First-principles data

Formula & Symmetry & System & Theory & Remark & max. stable charge state q [e] & Lowest charge state that is stable [e] \\
\hline
tellurobismuthite (Bi$_{2}$Te$_{3}$) & - & Ru interstitial defect & r2SCAN+rVV10 with HSE06 band edges & a lower state may be missing; a charge may not be stable; this method missed its lab check & 3 & -2 \\
ordered GeSe$_{0.25}$S$_{0.75}$ & P$\bar{1}$ & Nb-on-Ge substitution, an ordered alloy, on the 2i site with 3 S neighbours at a mean 2.44 Å & r2SCAN+rVV10 with HSE06 band edges & a charge may not be stable & 2 & -2 \\